First-principles data

monoclinic HfO$_2$(-111) fluorinated to 18.3 F atoms/nm², surface Hf atom (bonded to 4 F and 4 O; 2.2 Å below the adsorbate-free surface's top heavy atom) beside intact adsorbed HNMe2, areal coverage of 0.76 per square nanometer / HSE06 ΔSCF on r2SCAN+rVV10 geometries (remark: its lab check passed, but had no case like this; the surface is metastable, as it has a lower form; its calibration, in a metal, may not carry over; a bond of the surface opens; less sure for a transition metal in a compound) / core-level Hf 4f7/2 binding energy (from the vacuum level of the adsorbate-free surface, calibrated to one measured line): 24.89 eV